Calculated properties

When Bi_Si at the (111) CTB in silicon in Fd3̄m (charge state 0, carrier included as in heavily doped material, relative to the bulk site) is calculated with PBEsol on rescaled r2SCAN geometries (VASP) (remark: not checked against measurements), the segregation energy in a hexagonally stacked layer 1.2 Å from the fault centre is -0.052 eV and the E_site at d = 2.0 Å from the fault center (cubic layer) is -0.045 eV.
We ran RPBE-D3//r2SCAN+rVV10 on AsH3 adsorbed on bare bixbyite Y2O3(111) (coverage 0.52 per nm², intact) (remark: not checked against measurements; at best metastable, as a reacted form is lower in r2SCAN+rVV10) and found that its E_slab+ads − E_slab − E_ads,free is -0.52 eV.
We ran r2SCAN on Tiᵢ in beta-silicon nitride (remark: the spin is unsure; a lower state may be missing) and found that its no. of unpaired electrons for defect charge +3 is 1, its no. of unpaired electrons for defect charge +2 is 2, its no. of unpaired electrons for defect charge +1 is 3, its no. of unpaired electrons for defect charge 0 is 2, its no. of unpaired electrons for defect charge -1 is 1 and its Ti site-projected magnetic moment inside the PAW augmentation sphere, defect charge +3 is 0.95 Bohr magnetons.
When RuO4 adsorbed on a full inhibitor layer of butylphosphonic acid (bound by BuPO3H2 + OH* → PC4H10O3* + H2O; 3.4 per nm²) on non-crystalline SiO₂ with 4.1 surface OH groups per square nanometer (1.45 nm² supercell, gas pressure 10 Pa) is calculated with transition-state theory on r2SCAN+rVV10 (remark: not checked against measurements; one patch of a glass that a learned potential made; the slab has a lower form; with estimated vibrations), the log10(θ) at adsorption-desorption equilibrium for the intact molecule, 250 °C, reactions ignored is -6.4.
When wurtzite GaN with Nd on 8.33% of the cation sites (stress-free, one quasi-random Ga44Nd4N48 cell) is calculated with r2SCAN+rVV10 (remark: not checked against measurements), the kt2 (electromechanical coupling) is 2.5 %.
We ran RPBE//rev-vdW-DF2 on CH₃C(CH)N(ads) → CH₃CCH(ads) + N(ads) on CoSi(100) with mixed Co/Si termination (remark: not checked against measurements) and found that its reaction energy relative to isolated adsorbed species, without coadsorbate interactions is 0.75 eV.
When CH3C(CH2)(CH3)N adsorbed on Si-terminated tetragonal MoSi2(112) is calculated with optB88-vdW//rev-vdW-DF2 (remark: the same calculation in rev-vdW-DF2 missed its lab check; the surface itself rearranges), the formation energy relative to CH₄(g), NH₃(g) and H₂(g) is 1.72 eV.
When a free-standing 3.98 nm thick (0001) film of MoP in P-6m2 (25 atomic layers, both faces Mo-terminated, 300 K, current along [11-20]) is calculated with PBEsol + non-self-consistent spin-orbit coupling on rescaled r2SCAN geometries (remark: not checked against measurements), the ballistic-limit G/W (chemical potential shift Δμ = -0.2 eV) is 30.2 G₀/nm, the ballistic-limit G/W (chemical potential shift Δμ = -0.1 eV) is 31.3 G₀/nm, the ballistic-limit G/W (chemical potential shift Δμ = +0.1 eV) is 29.4 G₀/nm and the ballistic-limit G/W (chemical potential shift Δμ = +0.2 eV) is 28.7 G₀/nm.
We ran r2SCAN on a Ga atom (neighbours O at 1.85, 1.92, 1.99 and 2.00 Å; H at 1.65 Å; nearest metal In at 3.08 Å; 1.65 Å from the defect) at interstitial H (charge -1; as H on metal; nearest metals Ga at 1.6 Å, In at 2.0 Å, Ga at 2.9 Å, Ga at 3.1 Å and Ga at 3.1 Å) in a-InGaZnO₄ at a low density of 5.24 g/cm³ (remark: not checked against measurements; a learned potential made the glass; usually not the lowest form at this charge; without the cell's charged background, about 0.2 eV higher per unit of positive charge; with the core hole its sign may differ) and found that its initial-state gallium 1s core-electron binding energy minus its mean value in the film without defects is 0.07 eV and its initial-state Ga 1s core-level binding energy shift relative to the same atom in the defect-free structure is -0.23 eV.
We ran DD-PBE0 + transition-state theory with r2SCAN prefactors on interstitial H in amorphous In-Ga oxide (In:Ga = 3:1) (180-atom sample no. 3) (remark: a learned potential made the glass; the activation energy is too high, to judge by measurements) and found that its Arrhenius E_a of defect diffusivity D, charge +1, 100–400 °C is 1.19 eV and its log10 of the diffusion prefactor in cm²/s (charge +1, 100 to 400 °C) is -1.3.
When W(CO)₆ on F-terminated monoclinic ZrO₂(1̄11), 18.0 F per nm² (coverage 0.75 × 10¹⁴ cm⁻², molecular state) is calculated with rev-vdW-DF2//r2SCAN+rVV10 (remark: not checked against measurements; the surface is metastable, as it has a lower form; a bond of the surface opens), the E_slab+ads − E_slab − E_ads,free is -0.48 eV.
When the gas-phase reaction Hf(MeCp)2(CH3)2 + Si(NH2)4 → Hf(MeCp)2(CH3)(NH2) + Si(CH3)(NH2)3 (second reactant: a molecular model of an amino group; surface modeled: silicon nitride) is calculated with transition-state theory with Eckart tunneling on PBE0-D3(BJ)//ωB97X-D3(BJ) (remark: not checked against measurements; another of the model's groups binds in the highest saddle, which may lie too low; part of the path wasn't followed, so the barrier may be higher), the common logarithm of the high-pressure limiting rate coefficient in cm³ molecule⁻¹ s⁻¹ at 100 °C is -30.2, the common logarithm of the high-pressure limiting rate coefficient in cm³ molecule⁻¹ s⁻¹ at 200 °C is -27.4, the common logarithm of the high-pressure limiting rate coefficient in cm³ molecule⁻¹ s⁻¹ at 300 °C is -25.6 and the common logarithm of the high-pressure limiting rate coefficient in cm³ molecule⁻¹ s⁻¹ at 400 °C is -24.4.
We ran HSE06 on the cross-layer O_SV_S complex in suspended monolayer 2H-MoS₂ (remark: not checked against measurements) and found that its charge-neutral formation energy with respect to O₂ gas and α-sulfur is 1.82 eV.
When Si–N bond cleavage by H2O in the hydrogen-rich nitride or polysilazane cluster model SiH(NH₂)₂-NHSiH₃ in aqueous solution (associative reaction in pure water with 3 more waters included explicitly) is calculated with LC-ωPBE-D3(BJ)/SMD//B3LYP-D4 (remark: this method missed its lab check), the Gibbs free energy change at 25 °C on going from the separated reactants to transition state 4 (breaking of the Si-N bond) is 12.0 kJ mol⁻¹ and the Gibbs energy ΔG of the post-reactive complex relative to the reactants at infinite separation (25 °C) is -47.6 kJ mol⁻¹.
When Au on Mo's site at the 1/2⟨111⟩ edge dislocation in Mo in Im-3m (Burgers vector 1/2⟨111⟩, line along ⟨112⟩, glide plane (110), one defect per 7.7 Å of line) is calculated with r2SCAN on PBEsol geometries (remark: this method missed its lab check in other metals), the E_b to the dislocation, positive if attractive is 1.09 eV.
We ran RPBE-D3//r2SCAN+rVV10 on SiH2(NEt2)2 adsorbed on bare anatase TiO2(101) (coverage 0.52 per nm², reacted: its Si on 1 O, rearranged, and in the adsorbate 1 Si-H bond opened and 1 N-H bond formed) (remark: not checked against measurements; electrons probably enter the slab's conduction band, so it's sensitive to the cell and method; other products may be lower) and found that its reaction energy for chemisorption from the gas, with reaction at the surface (negative = exothermic) is -2.11 eV.